Task: estimate the DFT (PBEsol) result for Sn3Cd3S2Te4 (Pm).
Answer: calculated bandgap energy 0.00 eV

Task: estimate the r²SCAN+rVV10 result for W2TiMoS8 (P3m1) (+1.6% biaxial strain in the (0001) plane).
Answer: out-of-plane strain ε⊥ for the (0001) orientation -0.575 %

Task: estimate the DFT (PBEsol) result for K2SnAs2 (Ibam).
Answer: K0 20 GPa

Q: What does DFT (PBEsol) give for VPbO2 (R-3m) (spins tetrahedral)?
A: The DOS near EF (about ±0.4 eV) is 0.886 states/eV per atom and the maximum spin magnetic moment on a single atom is 1.270 μB.

Task: estimate the optPBE-vdW result for Mg3Pt2Cd2 (R-3m) (on the lattice of Mg3Pt2In2).
Answer: DOS near EF (about ±0.2 eV) 0.369 states/eV per atom

Task: estimate the DFT (r2SCAN) result for Ca3Al3Ge2NbO14 (P321) (remark: doubtful).
Answer: me* 2.59 m_e

Task: estimate the hybrid DFT (HSE06) result for CdRuNi2C (P4/mmm) (+4.5% uniaxial strain along [100]).
Answer: volume 12.2 Å3/atom

Task: estimate the revTPSS result for CrMg6 (Fm-3m) (remark: not the ground state; doubtful).
Answer: spin polarisation near the Fermi level -42.14 %

Task: estimate the HSE06+D3 result for GeSn2S4Se2 (C2/m).
Answer: volume 23.5 Å3/atom

Q: What does SevenNet-0 (machine-learned potential) give for InGa4P3Sb2 (Imm2) (+1.6% uniaxial strain along [001], other dimensions held)?
A: The strain energy is 1.563 meV/atom and the tension-positive uniaxial stress is 1.230 GPa.

Task: estimate the DFT-LDA result for B20 PtAl.
Answer: DOS near EF (about ±0.2 eV) 0.208 states/eV per atom

Q: What does optPBE-vdW give for Hf2CBi (P63/mmc)?
A: The lowest optical phonon frequency at Γ (imaginary shown as negative) is 46.24 1/cm.

Q: What does DFT (r2SCAN) give for TaNb2N3 (R32)?
A: The enthalpy of formation is -1.34 eV/atom.

Task: estimate the hybrid DFT (HSE06) result for Mg3BeN2O (P4/mmm).
Answer: lowest optical phonon frequency at Γ (imaginary shown as negative) 183.4 1/cm

Q: What does GW (G₀W₀@PBE) give for GaAlPAs (P3m1) (+3% biaxial strain in the (0001) plane)?
A: The calculated Eg^dir is 1.264 eV.

Q: What does hybrid DFT (HSE06) give for Pt2In (P63/mmc) (+2% biaxial strain in the (0001) plane)?
A: The calculated bandgap energy is 0.00 eV.

Q: What does PET-OMat-S (machine-learned potential) give for Fe3PtPdNi7 (Fmmm) (Fmmm order with 100% unlike pairs)?
A: The isotropic shear modulus μ (Hill approximation) is 89.95 GPa, the polycrystalline Young's modulus (Hill) is 226.4 GPa, the maximum phonon frequency at Γ (simulation cell) is 278.9 1/cm, the ΔE vs. Pmm2 order is -2.319 meV/atom, the VRH Poisson's ratio is 0.259 and the vL (polycrystal) is 5.197 km s⁻¹.

Task: estimate the DFT (PBEsol) result for MnMo5 (Cmmm) (remark: not the ground state).
Answer: DOS near EF (about ±0.2 eV) 1.006 states/eV per atom, spin polarisation near the Fermi level 33.91 %, isotropic shear modulus μ (Hill approximation) 111.0 GPa, polycrystalline Young's modulus (Hill) 285.9 GPa, maximum spin magnetic moment on a single atom 1.330 μB and VRH Poisson's ratio 0.288

Q: What does PBEsol+DMFT give for WRuNi2Ge2 (P4mm)?
A: The maximum dynamically screened moment of a d shell in the paramagnetic state is 0.392 μB, the highest instantaneous on-site magnetic moment of the d electrons is 1.524 μB and the quasi-particle mass in units of the bare band mass is 1.353.

Task: estimate the hybrid DFT (HSE06) result for PbSrPBr (R3m) (+1.5% uniaxial strain along [1-100], other dimensions held).
Answer: calculated Eg^dir 1.959 eV

Task: estimate the rev-vdW-DF2 result for TeAsI (C2/m).
Answer: directionally averaged hole effective mass (harmonic mean) 0.729 m_e

Task: estimate the DFT (r2SCAN) result for Os4FeGa5 (P4/mmm) (+1.6% biaxial strain in the (110) plane).
Answer: DOS near EF (about ±0.2 eV) 0.675 states/eV per atom, spin polarisation near the Fermi level -14.51 % and maximum spin magnetic moment on a single atom 2.291 μB

Task: estimate the DFT (r2SCAN) result for Bi2InO4F (C2/m) (-0.8% biaxial strain in the (001) plane).
Answer: median of the energy distribution of optical transitions 6.799 eV, strain energy 1.311 meV/atom and mean in-plane stress (negative in compression) -1.567 GPa

Q: What does r²SCAN+D3(BJ) give for POBr3 (Aem2)?
A: The calculated Eg^dir is 3.435 eV.